Calculated properties

## Ba5Sr4Mg2 [Pbam]
r²SCAN results
Bader volume averaged over Ba sites: 47.9 Å³
Bader volume averaged over Sr sites: 59.8 Å³
Bader volume averaged over Mg sites: 63.7 Å³

## LaYIrO6 [P-31c, trigonal]
r²SCAN results
Bader volume averaged over La sites: 19.5 Å³
Bader volume averaged over Y sites: 12.6 Å³
Bader volume averaged over Ir sites: 10.6 Å³
Bader volume averaged over O sites: 15.0 Å³

## SrZnOTe [Pnma, orthorhombic]
r²SCAN results
Bader volume averaged over Sr sites: 19.2 Å³
Bader volume averaged over Zn sites: 14.0 Å³
Bader volume averaged over O sites: 16.3 Å³
Bader volume averaged over Te sites: 45.4 Å³

## vacancy-ordered double perovskite Cs2TeBr6
r2SCAN+rVV10 results
Bader volume averaged over Cs sites: 37.9 Å³
Bader volume averaged over Te sites: 19.3 Å³
Bader volume averaged over Br sites: 37.6 Å³

## YbCo2Ge2 [I4/mmm, tetragonal]
r²SCAN results
Bader volume averaged over Yb sites: 15.2 Å³
Bader volume averaged over Co sites: 13.5 Å³
Bader volume averaged over Ge sites: 17.8 Å³

## Cs2CaMgP2 [P-4m2]
r2SCAN+rVV10 results
Bader volume averaged over Cs sites: 38.4 Å³
Bader volume averaged over Ca sites: 14.1 Å³
Bader volume averaged over Mg sites: 7.9 Å³
Bader volume averaged over P sites: 44.0 Å³

## KCu2VCl8 [P-1, triclinic]
r2SCAN+rVV10 results
Bader volume averaged over K sites: 21.8 Å³
Bader volume averaged over Cu sites: 13.0 Å³
Bader volume averaged over V sites: 8.4 Å³
Bader volume averaged over Cl sites: 28.4 Å³

## Sc2CuAuC [P4/mmm, tetragonal]
r²SCAN results
Bader volume averaged over Sc sites: 10.5 Å³
Bader volume averaged over Cu sites: 14.1 Å³
Bader volume averaged over Au sites: 29.8 Å³
Bader volume averaged over C sites: 13.4 Å³

## Rb3Sc2CrS6 [C2/m, monoclinic]
r²SCAN results
Bader volume averaged over Rb sites: 25.6 Å³
Bader volume averaged over Sc sites: 10.3 Å³
Bader volume averaged over Cr sites: 10.4 Å³
Bader volume averaged over S sites: 28.9 Å³

## CaSnCl6 [C2/m]
r2SCAN+rVV10 results
Bader volume averaged over Ca sites: 13.4 Å³
Bader volume averaged over Sn sites: 12.3 Å³
Bader volume averaged over Cl sites: 31.4 Å³

## NbCoAu [Cmcm]
r²SCAN results
Bader volume averaged over Nb sites: 13.8 Å³
Bader volume averaged over Co sites: 12.8 Å³
Bader volume averaged over Au sites: 19.5 Å³

## LaNb4O6 [P4/mmm]
r²SCAN results
Bader volume averaged over La sites: 19.3 Å³
Bader volume averaged over Nb sites: 12.5 Å³
Bader volume averaged over O sites: 11.8 Å³

## YSc5In6 [Immm, orthorhombic]
r²SCAN results
Bader volume averaged over Y sites: 17.7 Å³
Bader volume averaged over Sc sites: 14.1 Å³
Bader volume averaged over In sites: 31.3 Å³

## Co14NiPd [Amm2, orthorhombic]
r²SCAN results
Bader volume averaged over Co sites: 10.7 Å³
Bader volume averaged over Ni sites: 10.8 Å³
Bader volume averaged over Pd sites: 14.3 Å³

## Mg5AgZn4 [P4/mmm, tetragonal]
r²SCAN results
Bader volume averaged over Mg sites: 6.4 Å³
Bader volume averaged over Ag sites: 30.1 Å³
Bader volume averaged over Zn sites: 28.3 Å³

## Fe4Ni15Sb [P4/mmm, tetragonal]
r²SCAN results
Bader volume averaged over Fe sites: 10.2 Å³
Bader volume averaged over Ni sites: 11.2 Å³
Bader volume averaged over Sb sites: 15.9 Å³

## Mg3Rh4Si [R-3m, rhombohedral]
r²SCAN results
Bader volume averaged over Mg sites: 4.9 Å³
Bader volume averaged over Rh sites: 21.2 Å³
Bader volume averaged over Si sites: 11.8 Å³

## Tl2Sc2SnSe6 [C2/m, monoclinic]
r2SCAN+rVV10 results
Bader volume averaged over Tl sites: 31.3 Å³
Bader volume averaged over Sc sites: 10.8 Å³
Bader volume averaged over Sn sites: 16.6 Å³
Bader volume averaged over Se sites: 33.2 Å³

## Zn4AsPI2 [I-4, tetragonal]
r2SCAN+rVV10 results
Bader volume averaged over Zn sites: 16.8 Å³
Bader volume averaged over As sites: 29.9 Å³
Bader volume averaged over P sites: 27.5 Å³
Bader volume averaged over I sites: 41.6 Å³

## TiAg3Au6 [P2_1/m, monoclinic]
r²SCAN results
Bader volume averaged over Ti sites: 10.3 Å³
Bader volume averaged over Ag sites: 15.9 Å³
Bader volume averaged over Au sites: 19.2 Å³

## Mg4RhGa [I4/mcm, tetragonal]
r²SCAN results
Bader volume averaged over Mg sites: 9.1 Å³
Bader volume averaged over Rh sites: 42.3 Å³
Bader volume averaged over Ga sites: 36.6 Å³

## La5YBi6 [C2/m]
r2SCAN+rVV10 results
Bader volume averaged over La sites: 25.0 Å³
Bader volume averaged over Y sites: 18.5 Å³
Bader volume averaged over Bi sites: 47.1 Å³

## C5H5AlBr3N [P2_1/c, monoclinic]
r2SCAN+rVV10 results
Bader volume averaged over N sites: 14.1 Å³
Bader volume averaged over H sites: 6.3 Å³
Bader volume averaged over Al sites: 4.9 Å³
Bader volume averaged over C sites: 11.2 Å³
Bader volume averaged over Br sites: 42.2 Å³

## YSn4 [Imma, orthorhombic]
r²SCAN results
Bader volume averaged over Y sites: 17.5 Å³
Bader volume averaged over Sn sites: 29.0 Å³

## Pd5AlSb [P4/mmm, tetragonal]
r²SCAN results
Bader volume averaged over Pd sites: 18.0 Å³
Bader volume averaged over Al sites: 5.6 Å³
Bader volume averaged over Sb sites: 17.3 Å³

## Ti3Ni4As4 [I-42m, tetragonal]
r²SCAN results
Bader volume averaged over Ti sites: 9.9 Å³
Bader volume averaged over Ni sites: 13.9 Å³
Bader volume averaged over As sites: 21.6 Å³

## TaVPd4 [C2/m, monoclinic]
r²SCAN results
Bader volume averaged over Ta sites: 13.3 Å³
Bader volume averaged over V sites: 10.4 Å³
Bader volume averaged over Pd sites: 16.7 Å³

## Cu2O3 [Cmmm, orthorhombic]
r²SCAN results
Bader volume averaged over Cu sites: 8.4 Å³
Bader volume averaged over O sites: 10.9 Å³

## Cu2NiAlS4 [C2, monoclinic]
r²SCAN results
Bader volume averaged over Cu sites: 13.1 Å³
Bader volume averaged over Ni sites: 12.5 Å³
Bader volume averaged over Al sites: 5.3 Å³
Bader volume averaged over S sites: 24.6 Å³

## La2Au2As3 [C2/m]
r²SCAN results
Bader volume averaged over La sites: 21.9 Å³
Bader volume averaged over Au sites: 24.5 Å³
Bader volume averaged over As sites: 25.5 Å³

## Ca3(SeO3)2I2 [C2/c, monoclinic]
r²SCAN results
Bader volume averaged over Ca sites: 12.8 Å³
Bader volume averaged over Se sites: 16.2 Å³
Bader volume averaged over I sites: 45.2 Å³
Bader volume averaged over O sites: 14.8 Å³

## C3H4N4 [P-1, triclinic]
r2SCAN+rVV10 results
Bader volume averaged over C sites: 8.0 Å³
Bader volume averaged over H sites: 4.2 Å³
Bader volume averaged over N sites: 14.7 Å³